First-principles data

## BaB8C (space group P4/mmm)
PBE results
formation energy per atom: -0.25 eV/atom

## Mg2AsN3 (space group Cmc21)
r2SCAN results
r2SCAN electronic dielectric constant: 4.41

## Heusler Co2TiGe
r2SCAN results
modulus of rigidity: 99 GPa
Young's modulus E: 255 GPa

## LiTiMnH6 (space group F-43m)
PBEsol results
formation energy per atom: -0.39 eV/atom

## La2IrO6 (space group P2/c)
r2SCAN results
D_calc: 7.06 g/cc
E_hull (compound itself excluded from the hull): 43 meV/atom
crystal binding energy relative to isolated atoms: 5.99 eV/atom

## CsMnSb (space group P4/nmm)
r²SCAN+rVV10 results
formation energy per atom: -0.54 eV/atom

## CaFe3N4 (space group I-42m)
r2SCAN results
formation energy per atom: -0.30 eV/atom

## CdI2-type cobalt(II) iodide
r²SCAN+rVV10 results
maximum magnetic moment on an individual atom: 2.50 μB
saturation magnetisation μ_0M_s: 0.00 T

## NbRhGe (space group F-43m)
r2SCAN results
D_calc: 8.51 g/cc
E_hull (compound itself excluded from the hull): 7 meV/atom
crystal binding energy relative to isolated atoms: 5.91 eV/atom

## BeIF (space group Cmc21)
HSE06+D3 results
magnetization M: 0.00 μB/atom

## EuAlSiN3 (space group Cc)
r2SCAN results
calculated minimum direct band gap: 0.77 eV

## K2BaPo2 (space group C2/m)
r2SCAN results
calculated minimum direct band gap: 2.02 eV

## Li2CeN2 (space group P-3m1)
PBE results
D_calc: 4.96 g/cc
E_hull (compound itself excluded from the hull): -136 meV/atom
crystal binding energy relative to isolated atoms: 4.60 eV/atom

## CuTiCl6 (space group P2)
r²SCAN+U+rVV10 results
magnetization M: 0.00 μB/atom

## BaBi3O5Cl (space group Cm)
r²SCAN+rVV10 results
calculated E_gap: 1.04 eV

## Li7AsF4 (space group P4/mmm)
r2SCAN results
D_calc: 2.62 g/cc
E_hull (compound itself excluded from the hull): 99 meV/atom
crystal binding energy relative to isolated atoms: 3.74 eV/atom

## K2Mn3Te4 (space group Ibam)
r2SCAN results
magnetization M: 0.00 μB/atom

## KNaGe2H6 (space group Cm)
r2SCAN results
D_calc: 2.20 g/cc
crystal binding energy relative to isolated atoms: 2.50 eV/atom

## Tl2CrVCl6 (space group C2/m)
r2SCAN results
cell volume per atom: 25.6 Å3/atom

## Tl3Cu2O4Br (space group P4/mmm)
r²SCAN+rVV10 results
maximum magnetic moment on an individual atom: 0.49 μB
saturation magnetisation μ_0M_s: 0.00 T
energy of the lowest non-ferromagnetic order relative to the ferromagnetic state: -57 meV per magnetic atom

## Heusler Ru2MnSi
r2SCAN results
formation energy per atom: -0.57 eV/atom

## V2Be3B (space group Cmcm)
r2SCAN results
bulk modulus B0: 201 GPa

## LiAu2P (space group I41/amd)
r²SCAN+rVV10 results
cell volume per atom: 19.7 Å3/atom

## huntite-type terbium iron borate
r²SCAN+U results
remark: 4f moments left out
magnetization M: 0.00 μB/atom